When the reaction Cl* + aniline → NHPh* + HCl on SiO2(101) (α-cristobalite, 4.9 surface Cl/nm²) (cell footprint 1.63 nm²) is calculated with r²SCAN+rVV10, the H-Cl distance at the transition state (a bond that the reaction forms) is 1.96 Å, the N-Si distance at the transition state (a bond that the reaction forms) is 1.85 Å, the Cl-Si distance at the transition state (a bond that the reaction breaks) is 2.72 Å, the H-N distance at the transition state (a bond that the reaction breaks) is 1.05 Å, the lower bound on the transition state's imaginary frequency is 129 cm-1 and the zero-point correction to the transition-state energy (relative to the separated reactants) is 0.05 eV.